DFT results

transition-state theory on r²SCAN+rVV10 (no better than guessing on published processes) predicts that the initial uptake of tricarbonyl(1,3-cyclohexadiene)ruthenium after the inhibitor bis(dimethylamino)dimethylsilane (100 Pa; a layer with a one-molecule gap in each cell wherever it stays, which leaves SiOCH with none) on bare Ru(0001) versus methylated amorphous SiO2 (a model of SiOCH), with 2.8 Si-CH3 and 1.4 OH per nm² (precursor at 10 Pa) (remark: this method missed its lab check on sticking probabilities; first steps on ideal surfaces, not a film's selectivity; one patch of a glass that a learned potential made; the limits are for a further step that takes 1 s or no time; the slab may have a lower form; this approach missed its lab check on selectivity; uptake on Ru(0001) may be too high) has a lower limit of the common logarithm of the Ru(0001)-to-SiOCH uptake-rate ratio at 150 °C of 14.6, a lower limit of the common logarithm of the Ru(0001)-to-SiOCH uptake-rate ratio at 250 °C of 13.1, a lower limit of the common logarithm of the Ru(0001)-to-SiOCH uptake-rate ratio at 350 °C of 12.0, an upper limit of log10 of the uptake rate on Ru(0001) over that on SiOCH at 150 °C of 15.6, an upper limit of log10 of the uptake rate on Ru(0001) over that on SiOCH at 250 °C of 15.1 and an upper limit of log10 of the uptake rate on Ru(0001) over that on SiOCH at 350 °C of 13.5.